DFT results

crystal & space group & system & method & remark & valence band maximum below the vacuum level [eV] & experiment \\
\hline
RbNa₂SbO₄ & #121 & (100)-oriented surface, 8.9 Å film & MS-PBEl & - & 6.15 & - \\
La2Si2O7 & C2/m & (110) surface, 5.7 Å film & r2SCAN & - & 5.50 & - \\
VSe₂H & #160 & ultrathin sheet, 5 layers & vdW-DF3-opt1 & doubtful & 5.59 & - \\
pyrite-type PbO₂ & #205 & (001)-oriented surface, 10.8 Å film & r2SCAN & - & 7.87 & - \\
Sr₂OTe & #63 & (110)-oriented surface, 8.1 Å film & r2SCAN & - & 4.32 & - \\
BaWN3 & C2/m & (010) surface, 5.8 Å film & PBEsol & - & 2.69 & - \\
KF & #221 & (110)-oriented surface, 13.5 Å film & LDA & - & 5.80 & KF (Fm-3m): ionisation energy 10.44 eV (photoelectric threshold) \\
K₂CuNbSe₄ & #70 & (010)-oriented surface, 10.0 Å film & HSE06 & - & 5.23 & - \\
CoAlCl₆ & - & zinc dopant on a cobalt site in a sheet, 1 in 4 & HSE06 & doubtful & 8.50 & - \\
Ag₂S & #19 & (100)-oriented surface, 8.8 Å film & rMS-RPBEl & - & 5.31 & - \\
Bi₂PoSe₂ & #160 & ultrathin sheet, 2 layers & TASK & doubtful & 6.19 & - \\
BaHAt & #129 & (100)-oriented surface, 14.2 Å film & HSE06 & - & 5.01 & - \\
Cs₄RhO₄ & #12 & (010)-oriented surface, 6.6 Å film & PBEsol & - & 1.75 & - \\
Cd₂SeTe & #129 & (100)-oriented surface, 8.3 Å film & PBEsol & - & 4.72 & - \\
KMnO4 & Pnma & (001) surface, 3.7 Å film & LDA+U & - & 7.55 & - \\
SrZnO₂ & #152 & (101̄0)-oriented surface, 6.5 Å film & HISS & - & 5.69 & - \\
Sc₃BC₃ & #123 & (110)-oriented surface, 4.7 Å film & HSE06 & - & 3.77 & - \\
ScInS₂ & #194 & (112̄0)-oriented surface, 5.5 Å film & AM05 & - & 4.14 & - \\
Cs2LiFeCl6 & - & (110) film, about 14 Å thick, with F for the outermost Cl & HISS & - & 8.06 & - \\
ZnWO₄ & #14 & (010)-oriented surface, 11.7 Å film & HSE06 & - & 8.44 & - \\
Ga3PAs2 & Cc & (010) surface, 17.8 Å film & PBEsol+D3(BJ) & - & 5.02 & - \\
B₇N₄P₃ & #8 & ultrathin sheet, 1 layer & PBEsol+D3 & - & 4.29 & - \\
LuSbI₆ & #5 & ultrathin sheet, 1 layer & r2SCAN+D3(BJ) & - & 6.43 & - \\
RbAgO₂ & #63 & (100)-oriented surface, 11.6 Å film & r2SCAN+rVV10 & - & 4.07 & - \\
Na₃Ba₃As₂Bi & #189 & (101̄0)-oriented surface, 7.1 Å film & HSE06 & - & 2.36 & - \\
Cd₄HgSeTe₄ & #8 & (010)-oriented surface, 9.1 Å film & HLE16 & - & 6.75 & - \\
BaIn₂Te₄ & #97 & (100)-oriented surface, 8.5 Å film & LDA & - & 5.69 & - \\
Pt3TiTeSe7 & Cm & sheet, 1 layer & r2SCAN+rVV10 & doubtful & 5.69 & - \\
TlPS₃ & #71 & (110)-oriented surface, 15.4 Å film & optB88-vdW & - & 5.82 & - \\
Ge2Bi2Se5 & Cm & (010) surface, 11.5 Å film & r2SCAN & - & 4.78 & - \\
FrLiHgSe2 & I-4m2 & (100) surface, 4.4 Å film & TASK & - & 4.86 & - \\
Ga2SeS & - & neutral Se-on-Ga antisite (next to 1 Ga, 1 S and 2 Se) in a sheet, 32-atom cell & r2SCAN+D3(BJ)-ATM & doubtful & 5.62 & - \\